Simulation summary

HSE06 gives a regular Ge-Ge bond near the nitrided GeO₂/Ge(001) interface (1.1 Å into the Ge from interface 2, total charge 0, reaction: among the atoms of Ge-Ge + NH3, a step that breaks Ge-N, Ge-Ge and N-H and forms Ge-H, Ge-H, Ge-O and Ge-N) (remark: one path at one site in one model; an end point may not be fully relaxed; not checked against measurements) a final-state energy, EFS, with the bare neutral site and NH₃ in the gas phase as the energy zero of 1.70 eV.